First-principles data

formula	space group	theory	result
RbNaCe2S4	Imma	r²SCAN+rVV10	net spin moment 0.25 μ_B/atom
LaCeO2Br2	P4mm	HSE06	calculated minimum direct band gap 3.54 eV